At the PET-OMAD-S (machine-learned potential) level, Pb₂SeTe (P4/mmm) (+1.5% uniaxial strain along [110]) shows a ΔE vs. the undeformed cell of 2.445 meV/atom and a σ (uniaxial, tension positive) of 1.631 GPa.
At the PBEsol level, O3-NaCoO₂ (+1% uniaxial strain along [1-100]) shows a ΔE vs. the undeformed cell of 0.738 meV/atom and a σ (uniaxial, tension positive) of 2.779 GPa.
At the MACE-MPA-0 (machine-learned potential) level, NbMnB4 (Pmmm) (+1.5% uniaxial strain along [010]) shows a ΔE vs. the undeformed cell of 1.546 meV/atom and a σ (uniaxial, tension positive) of 3.870 GPa.
At the PET-OMat-S (machine-learned potential) level, BaHg (Pm-3m) (+1% biaxial strain in the (001) plane) shows a ΔE vs. the undeformed cell of 1.072 meV/atom and a direction-averaged in-plane stress σ_ip (positive for tension) of 0.450 GPa.
According to PET-OMat-S (machine-learned potential), Ta₃Nb₂C₅ (C2/m) (+2.4% biaxial strain in the (001) plane) has a ΔE vs. the undeformed cell of 22.93 meV/atom and a direction-averaged in-plane stress σ_ip (positive for tension) of 13.18 GPa.
At the PET-OMat-S+D3(BJ) (machine-learned potential) level, NaNdS₂ (R-3m) (-1% biaxial strain in the (0001) plane) shows a ΔE vs. the undeformed cell of 1.683 meV/atom and a direction-averaged in-plane stress σ_ip (positive for tension) of -1.146 GPa.
At the r2SCAN level, In₃PAsSb (Cm) (+3% uniaxial strain along [100], other dimensions held) shows a ΔE vs. the undeformed cell of 8.091 meV/atom and a σ (uniaxial, tension positive) of 2.889 GPa.
According to MACE-MPA-0 (machine-learned potential), MgCd₂PAs (P3m1) (+2.4% uniaxial strain along [11-20]) has a ΔE vs. the undeformed cell of 0.981 meV/atom and a σ (uniaxial, tension positive) of 0.630 GPa.
According to LDA, beta-TaNO (-0.8% biaxial strain in the (010) plane) has a ΔE vs. the undeformed cell of 2.326 meV/atom and a direction-averaged in-plane stress σ_ip (positive for tension) of -4.193 GPa.
According to EAM (force field), TiCo₂Al (P4/mmm) (+3% biaxial strain in the (110) plane) has a ΔE vs. the undeformed cell of -2.506 meV/atom and a direction-averaged in-plane stress σ_ip (positive for tension) of -0.128 GPa.
According to SevenNet-l3i5+D3(BJ) (machine-learned potential), InScN₂ (P-4m2) (+1% biaxial strain in the (001) plane, other dimensions held) has a ΔE vs. the undeformed cell of 2.577 meV/atom and a direction-averaged in-plane stress σ_ip (positive for tension) of 2.735 GPa.
According to PET-OMAD-S (machine-learned potential), Sc₃AlO₆ (Cm) (+0.8% uniaxial strain along [010]) has a ΔE vs. the undeformed cell of 0.618 meV/atom and a σ (uniaxial, tension positive) of 2.202 GPa.
According to PBE, BaCaMg₂Zn₂ (Amm2) (+2% biaxial strain in the (100) plane) (remark: doubtful) has a ΔE vs. the undeformed cell of 3.025 meV/atom.
According to PET-MAD-S 1.6 (machine-learned potential), a two-dimensional crystal of GaSe (+1% uniaxial strain along a shortest lattice vector) has a ΔE vs. the undeformed cell of 0.667 meV/atom and a uniaxial stress as force per unit width (positive for tension) of 0.697 N/m.
At the PBEsol level, In3P2As (Pmm2) (-1% biaxial strain in the (001) plane) shows a ΔE vs. the undeformed cell of 1.425 meV/atom and a direction-averaged in-plane stress σ_ip (positive for tension) of -0.865 GPa.
According to PET-OMat-S (machine-learned potential), Ni2CuZn3 (P4/mmm) (+2% biaxial strain in the (110) plane, other dimensions held) has a ΔE vs. the undeformed cell of 8.432 meV/atom and a direction-averaged in-plane stress σ_ip (positive for tension) of 5.183 GPa.